{"formula": "hexagonal V4InC2Sb", "sg": "P-6m2, no. 187", "case": "(11-20) surface plane, slab thickness = 7.7 Å", "xc": "DFT (r2SCAN)", "electronic DOS in a window of about ±0.2 eV centered on the Fermi energy [states/eV per atom]": 0.719}
{"formula": "monoclinic Fe5O8", "sg": "C2/m, no. 12", "case": "(110) surface plane, slab thickness = 14.3 Å", "xc": "DFT (r2SCAN)", "electronic DOS in a window of about ±0.2 eV centered on the Fermi energy [states/eV per atom]": 0.192, "spin polarisation in the vicinity of the Fermi level [%]": -99.93, "largest atomic spin magnetic moment [Bohr magnetons]": 4.046}
{"formula": "LaY5Bi6", "sg": "C2/m", "case": "(010) surface, 20.0 Å film", "xc": "DFT (r2SCAN)", "electronic DOS in a window of about ±0.2 eV centered on the Fermi energy [states/eV per atom]": 0.196}
{"formula": "Y2RhGa3", "sg": "P63/mmc", "case": "(10-10) surface, 14.2 Å film", "xc": "vdW-DF2", "electronic DOS in a window of about ±0.2 eV centered on the Fermi energy [states/eV per atom]": 0.554}
{"formula": "tetragonal DyIr2Si2", "sg": "I4/mmm, no. 139", "case": "(100) surface plane, slab thickness = 4.0 Å", "xc": "DFT-PBEsol", "electronic DOS in a window of about ±0.2 eV centered on the Fermi energy [states/eV per atom]": 1.751, "largest atomic spin magnetic moment [Bohr magnetons]": 4.592}
{"formula": "orthorhombic Ni2GaGe2", "sg": "Pmmn, no. 59", "case": "(100) surface plane, slab thickness = 4.0 Å", "xc": "DFT (r2SCAN)", "electronic DOS in a window of about ±0.2 eV centered on the Fermi energy [states/eV per atom]": 0.523}
{"formula": "orthorhombic CaPd2Sn", "sg": "Pmmn, no. 59", "case": "(010) surface plane, slab thickness = 10.2 Å", "xc": "r2SCAN+D3(BJ)", "electronic DOS in a window of about ±0.2 eV centered on the Fermi energy [states/eV per atom]": 0.420}
{"formula": "Mg3PtPd", "case": "(001) film, about 9 Å thick ({110} on the underlying tetragonal axes)", "xc": "DFT-PBEsol", "electronic DOS in a window of about ±0.2 eV centered on the Fermi energy [states/eV per atom]": 0.382}
{"formula": "tetragonal Ti3Ru2", "sg": "P4/mmm, no. 123", "case": "(101) surface plane, slab thickness = 11.9 Å", "xc": "hybrid DFT (HSE06)", "electronic DOS in a window of about ±0.2 eV centered on the Fermi energy [states/eV per atom]": 0.406}
{"formula": "rhombohedral CoAgCu2", "sg": "R3m, no. 160", "case": "(11-20) surface plane, slab thickness = 7.8 Å", "xc": "DFT-PBEsol", "electronic DOS in a window of about ±0.2 eV centered on the Fermi energy [states/eV per atom]": 0.741, "spin polarisation in the vicinity of the Fermi level [%]": -50.11, "largest atomic spin magnetic moment [Bohr magnetons]": 1.815}
{"formula": "tetragonal HfTe4", "sg": "P4/mcc, no. 124", "case": "(110) surface plane, slab thickness = 18.4 Å", "xc": "DFT-PBEsol", "electronic DOS in a window of about ±0.2 eV centered on the Fermi energy [states/eV per atom]": 0.252}
{"formula": "tetragonal Zr4AuAs", "sg": "P4/mcc, no. 124", "case": "(101) surface plane, slab thickness = 8.4 Å", "xc": "hybrid DFT (HSE06)", "electronic DOS in a window of about ±0.2 eV centered on the Fermi energy [states/eV per atom]": 0.645}
{"formula": "Fe5Pt3Pd2", "sg": "P4/mmm", "case": "(110) surface, 7.6 Å film", "xc": "hybrid DFT (HSE06)", "electronic DOS in a window of about ±0.2 eV centered on the Fermi energy [states/eV per atom]": 0.329, "spin polarisation in the vicinity of the Fermi level [%]": -32.81, "largest atomic spin magnetic moment [Bohr magnetons]": 3.530}
{"formula": "monoclinic Ti2Nb2C3", "sg": "C2/m, no. 12", "xc": "DFT (r2SCAN)", "electronic DOS in a window of about ±0.2 eV centered on the Fermi energy [states/eV per atom]": 0.358}
{"formula": "Ti3Fe2Pd", "case": "slab cut parallel to the (110) plane, film thickness ~8 Å, plane indexed on the ordered lattice, Mn replacing the outermost Fe atoms", "xc": "AM05", "electronic DOS in a window of about ±0.2 eV centered on the Fermi energy [states/eV per atom]": 0.970}
{"formula": "orthorhombic NbW2Mo", "sg": "Immm, no. 71", "xc": "AM05", "electronic DOS in a window of about ±0.2 eV centered on the Fermi energy [states/eV per atom]": 0.428, "mean Fermi speed [10⁵ m/s]": 7.555}
{"formula": "Pt4Ag", "sg": "I4/m", "case": "(101) surface, 9.9 Å film", "xc": "hybrid DFT (HSE06)", "electronic DOS in a window of about ±0.2 eV centered on the Fermi energy [states/eV per atom]": 0.769}
{"formula": "tetragonal Ta2Pt", "sg": "I4/mmm, no. 139", "case": "(110) surface plane, slab thickness = 9.9 Å", "xc": "vdW-DF-C09", "electronic DOS in a window of about ±0.2 eV centered on the Fermi energy [states/eV per atom]": 1.069}
{"formula": "monoclinic Pt2Cu5", "sg": "C2/c, no. 15", "case": "(001) surface plane, slab thickness = 6.8 Å", "xc": "DFT (r2SCAN)", "electronic DOS in a window of about ±0.2 eV centered on the Fermi energy [states/eV per atom]": 0.396}
{"formula": "rhombohedral Sc4Pt2AgZn", "sg": "R-3m, no. 166", "case": "(11-20) surface plane, slab thickness = 7.0 Å", "xc": "HISS", "electronic DOS in a window of about ±0.2 eV centered on the Fermi energy [states/eV per atom]": 0.506}
{"formula": "orthorhombic Ca2Zn3Ge", "sg": "Pmc2_1, no. 26", "case": "(110) surface plane, slab thickness = 7.6 Å", "xc": "hybrid DFT (HSE06)", "electronic DOS in a window of about ±0.2 eV centered on the Fermi energy [states/eV per atom]": 0.443}
{"formula": "tetragonal LaZrSi", "sg": "P4/nmm, no. 129", "case": "(100) surface plane, slab thickness = 8.5 Å", "xc": "hybrid DFT (HSE06)", "electronic DOS in a window of about ±0.2 eV centered on the Fermi energy [states/eV per atom]": 0.605}
{"formula": "tetragonal TiPt", "sg": "P4/mmm, no. 123", "xc": "SCAN+rVV10", "electronic DOS in a window of about ±0.2 eV centered on the Fermi energy [states/eV per atom]": 0.973, "mean Fermi speed [10⁵ m/s]": 4.077}
{"formula": "Sc5Si2Te2", "case": "slab cut parallel to the (001) plane, slab thickness of about 11 Å, surface indexed in the ordered cell", "xc": "DFT (LDA)", "electronic DOS in a window of about ±0.2 eV centered on the Fermi energy [states/eV per atom]": 1.037}
{"formula": "BaCuSn", "sg": "C2/m", "case": "(010) surface, 8.7 Å film", "xc": "optB86b-vdW", "electronic DOS in a window of about ±0.2 eV centered on the Fermi energy [states/eV per atom]": 0.467}
{"formula": "TiPd7Cu4", "sg": "P-3m1", "case": "(10-10) surface, 7.4 Å film", "xc": "DFT-PBEsol", "electronic DOS in a window of about ±0.2 eV centered on the Fermi energy [states/eV per atom]": 0.564}
{"formula": "tetragonal IrRh2Al3", "sg": "P4/mmm, no. 123", "case": "(110) surface plane, slab thickness = 8.4 Å", "xc": "DFT-PBEsol", "electronic DOS in a window of about ±0.2 eV centered on the Fermi energy [states/eV per atom]": 0.419}
{"formula": "orthorhombic Ti2Al", "sg": "Pnma, no. 62", "case": "(100) surface plane, slab thickness = 10.2 Å", "xc": "DFT-PBEsol", "electronic DOS in a window of about ±0.2 eV centered on the Fermi energy [states/eV per atom]": 1.133}
{"formula": "monoclinic Y4CuIn", "sg": "P2_1/m, no. 11", "case": "(110) surface plane, slab thickness = 8.3 Å", "xc": "HISS", "electronic DOS in a window of about ±0.2 eV centered on the Fermi energy [states/eV per atom]": 0.684}
{"formula": "monoclinic La3PtCu", "sg": "C2/m, no. 12", "case": "(010) surface plane, slab thickness = 4.0 Å", "xc": "DFT (r2SCAN)", "electronic DOS in a window of about ±0.2 eV centered on the Fermi energy [states/eV per atom]": 1.420}
{"formula": "orthorhombic PtAl3", "sg": "Pnma, no. 62", "case": "(110) surface plane, slab thickness = 7.6 Å", "xc": "DFT (r2SCAN)", "electronic DOS in a window of about ±0.2 eV centered on the Fermi energy [states/eV per atom]": 0.353}
{"formula": "tetragonal V8Ru", "sg": "I4/mmm, no. 139", "case": "(110) surface plane, slab thickness = 18.8 Å", "xc": "hybrid DFT (HSE06)", "electronic DOS in a window of about ±0.2 eV centered on the Fermi energy [states/eV per atom]": 0.871}